Calculated properties

Calculations on vacancy-mediated migration of Rh in hafnium(III) nitride (Fm-3m, #225) (on N's site, paired with a vacancy of N) with PBEsol on r²SCAN geometries (remark: not checked against measurements; activation energies built on it missed their lab check) yield an Em (3D) of 3.35 eV and a peak energy of the highest impurity–vacancy exchange step, measured from the most strongly bound impurity–vacancy pair of 2.53 eV.